Simulation summary

Formula  Space group  Case  Functional  Result
β-AgBiSe2  -  negative charge carriers (e⁻)  HSE06 + spin-orbit coupling  Seebeck coefficient (1e+18 cm⁻³ doping, 900 K) 105 μV/K; Seebeck coefficient (1e+19 cm⁻³ doping, 900 K) -59 μV/K; Seebeck coefficient (1e+20 cm⁻³ doping, 900 K) -184 μV/K; Seebeck coefficient (1e+21 cm⁻³ doping, 900 K) -95 μV/K
Ba4NiO6  R-3c  -  r2SCAN+U  cell volume per atom 16.9 Å^3/atom